crystal, symmetry, case, theory, remark, result
a 4-atom Ti cluster on bare TiN(100), -, unreacted with the surface, RPBE, the same calculation in r2SCAN+rVV10 missed its lab check; the program warned about an electronic state, energy of the heaped or upright form less the flat-lying form 2.02 eV
amorphous In-Ga-Zn oxide (In:Ga:Zn = 2:1:1), -, "In atom (bonded to 6 O; 3.32 Å from the defect) at interstitial H (charge -1; as a hydroxyl; nearest metals Ga at 2.5 Å, Ga at 2.6 Å, In at 2.8 Å, Ga at 3.1 Å and Ga at 3.1 Å)", HSE06 on r2SCAN geometries, "such values missed their lab check, which had only other elements; a learned potential made the glass; it may ionize in a larger cell; metals trap two of the electrons, and in HSE06 such forms are almost never as stable as charge +1; includes a lasting rearrangement of the glass; the sign means little, as η is near 1", ¹¹⁵In quadrupole coupling C_Q (eQV_zz/h) 71 MHz
vacancy on an outer site of N in free-standing monolayer WSi2N4, -, -, rev-vdW-DF2, such values missed their lab check, E(0/+) - E_VBM 0.01 eV; E_CBM - E(0/+) 2.07 eV; CTL (+1/0) w.r.t. vacuum -5.34 eV; E(-/0) - E_VBM 0.87 eV; E_CBM - E(-/0) 1.21 eV; CTL (0/-1) w.r.t. vacuum -4.48 eV
CdS, "F-43m, cubic", "γ-line for a rigid shift of 1/6[11-2] on the (111) plane, in the glide set", DFT (r2SCAN), -, "length of the slip vector, b 2.400 Å"
single Re atom on freestanding pristine monolayer InSe, -, -, r2SCAN+rVV10, this method missed its lab check; may not be converged; a second code binds it more weakly, ETS − E_free atom for penetration through the sheet -0.48 eV
amorphous HfO2 with 6.7 OH per 100 Å² of surface, -, "reaction O-H* + butanal → O-(butanal·H)*, 1.19 nm² cell", HSE06-D3(BJ)//r2SCAN+rVV10, not checked against measurements; includes a surface proton's move; one patch of a glass that a learned potential made; other bonds change too, "reaction energy to the adsorbed products, relative to the separated reactants -0.75 eV"
2H-WS2 (P63/mmc) doped on the W site to Nb/(Nb + W) = 12.5% (2.3×10²¹ cm⁻³), -, "bulk layered crystal, periodic array of neutral dopants, at the undoped r2SCAN+rVV10 lattice, no spin-orbit coupling", HSE06 on r2SCAN+rVV10 geometries, not checked against measurements, "rigid-band EV − EF of the undoped host at the same hole density 0.745 eV; electronic density of states at EF from the undoped band structure, held rigid with the same number of valence band holes 9.6e+21 per eV per cm³"
reaction Ni(tmeda)Cl2* + Si* → Ni(tmeda)Cl* + SiCl* on Ni/Si-terminated NiSi(111), -, tmeda: tetramethylethylenediamine, rev-vdW-DF2, this method puts whole depositions too far uphill, "reaction energy relative to isolated adsorbed species, without coadsorbate interactions -1.75 eV"
unimolecular decomposition SiCl3(OCH2CF3)⁻ → Cl + SiCl2(OCH2CF3)⁻ in vacuum, -, -, ωB97M-V//ωB97X-D3(BJ), not checked against measurements, energy change on dissociation at 0 K 2.45 eV
clean Pt(111) surface, -, "reaction Hf(NMe2)4 → Hf(NMe2)3* + NMe2* (Hf(NMe2)4 = tetrakis(dimethylamido)hafnium) at a full inhibitor layer of butanethiol (bound by BuSH → C4H9S* + ½ H2; 5.4 per nm²), 1.67 nm² cell, gas at 10 Pa", transition-state theory on rev-vdW-DF2//r2SCAN+rVV10, "not checked against measurements; a surface atom is drawn up, over an unknown barrier; from a constrained structure, not a true saddle; with estimated vibrations", "log10 of the first-order rate constant for reaction of the adsorbed species, in s⁻¹, at 250 °C -27.9"
surface-bound AlH(CH3)2Br on aluminum-terminated Al3Ta(110), -, -, rev-vdW-DF2, -, total net Bader charge summed over the adsorbate atoms -0.87 e; work function change upon adsorption at one adsorbate per 1.4 nm² 0.28 eV; highest unscaled harmonic adsorbate frequency ω_max 3011 cm^-1
"hydrogen-occupied oxygen vacancy (one H) in a-In-Ga-Zn-O, metal atomic ratio In:Ga:Zn = 1:1:4", -, mean over 3 sites with 1 In + 3 Zn around the site, hybrid DFT (HSE06), a learned potential made the glass; not checked against measurements; in r2SCAN it would probably ionise first at some sites, "minimum one-step migration barrier of H from a metal cation to a lattice oxygen, giving OH, in the +1 charge state 1.35 eV; minimum one-step diffusion barrier for H hopping between metal neighbors in the +1 charge state 2.03 eV"